First-principles data

At the PBE+D3(BJ) level, an isolated sheet of 3R-MoSe₂ (1L) (remark: doubtful) shows a conduction-band effective mass of 0.58 m_e.
According to DFT-LDA, BiSbSe₂Te (space group R3m) has a conduction-band effective mass of 0.12 m_e.